Calculated properties

With DFT-HSE06, we obtain for an arsenic substitutional on molybdenum (6-fold site) in Mo3B2 (space group P4/mbm) (1 of 18 replaced) a substitution energy of 3.4 eV.
With DFT-PBEsol, we obtain for a (110)-oriented Sc4FeAl3 surface (space group P4/mmm) (film thickness 4.5 Å) a ⟨dNN⟩ of 2.627 Å, a separation of the film's two opposite outermost atomic planes of 3.234 Å and a shortest interatomic distance d_min of 2.270 Å.
Calculations on In5AlAs3Sb3 (space group Amm2) with TM (remark: doubtful: it includes the strain energy of another functional's geometry) yield a formation energy of 0.0 eV atom⁻¹.
Calculations on a film with its surfaces parallel to the (10-10) planes of Hf2Mn3Fe (approximately 12 Å thick, indexed in the ordered unit cell, with Ti on the outermost Mn sites) with DFT-PBEsol yield a ⟨dNN⟩ of 2.500 Å, an out-of-plane distance between the outermost atoms of 11.25 Å and a first-neighbor distance from a substitutional site to the film's host atoms of 2.452 Å.
Calculations on As substituting for S (site 1 of 2) in PbSnSSe (space group Cm) (1 in 9) with DFT-r2SCAN yield an average nearest-neighbor distance at the 6-coordinate dopant site of 2.938 Å.
Calculations on a (010)-oriented CeY3S6 surface (space group P2_1/m) (film thickness 3.9 Å) with DFT-PBEsol yield a total magnetic moment per atom of 0.1 μB/atom.
Calculations on ZrNb3C2N2 (space group P4/mmm) with PET-OMat-S (machine-learned potential) yield a frequency of the lowest Γ-point optical mode (negative values denote imaginary frequencies) of 109.1 cm^-1.
With HISS+SOC, we obtain for a two-dimensional structure of WMo2S4Te2 (space group Cm) (1L) an electron affinity of 3.7 eV.
Calculations on Ga2Te5 (space group Cmc2_1) with r²SCAN+rVV10 yield a formation energy of -0.3 eV atom⁻¹.
Calculations on a (11-20)-oriented Zr2TiVC4 surface (space group R3m) (film thickness 7.9 Å) with vdW-DF2 (remark: doubtful: it includes the strain energy of another functional's geometry) yield a γ_surf of 2.6 J/m^2.
With DFT-HSE06, we obtain for Li3TaNb2Co3Al3 (space group Imm2) an arithmetic mean of the Voigt and Reuss shear moduli of 110.0 GPa, an E_Hill of 270.0 GPa, a formation energy referenced to the F-43m phases of LiTaCoAl and LiNbCoAl of -0.288 meV atom⁻¹, a Poisson's ratio (Voigt–Reuss–Hill average) of 0.227, an aggregate compressional wave velocity VP of 6.664 km/s and a S-wave velocity of the polycrystalline material of 3.960 km/s.
Calculations on SrPt2Zn4 (space group P4_2/mnm) with HISS yield a density of states N(E) averaged over approximately EF ± 0.4 eV of 0.220 states/eV per atom.
With optB88-vdW, we obtain for AgAu3Sn4Sb4 (space group P-43m) a formation energy of 0.1 eV atom⁻¹.
With PET-MAD-S 1.6 (machine-learned potential), we obtain for a (110)-oriented Tl2TeCl2Br4 surface (space group C2/m) (film thickness 11.9 Å) a γ_surf of 0.1 J/m^2.
Calculations on Ir substituting for Bi (site 2 of 2) in rhombohedral BaBiO3 (space group R-3) (1 in 8) with rev-vdW-DF2 yield a theoretical HOMO-LUMO gap of 0.000 eV.
With DD-r²SCANH, we obtain for a magnesium substitutional on indium in CaInGaF6 (space group P312) (x_Mg = 25%) (remark: doubtful) a theoretical largest gap near EF of 2.653 eV.